Computed values

According to MACE-MPA-0 (machine-learned potential), filled skutterudite LaRu4P12 has a cell volume per atom of 16 Å^3/atom.
According to DFT (r2SCAN), Y3Pt4 [R-3] has an electronic density of states near the Fermi level (within about 0.4 eV) of 0.395 states/eV per atom.
According to DFT (LDA), CSi3 [P-4m2] (at 6 GPa) has a cell volume per atom of 14 Å^3/atom.
At the BLYP level, monoclinic Nb2MoVO8 [Pm, No. 6] (-1% axial strain in the [100] direction) shows a magnetic moment of 0.1 μB per atom.